DFT (LDA) gives hexagonal YNbSe4 (P-6m2) a formation enthalpy of -0.93 eV/atom.
HSE06@PBE gives monoclinic In2Ga3Al3N8 (Pm) (shear strain of +3.38% between the [001] and [010] directions) a calculated electronic band gap of 2.08 eV.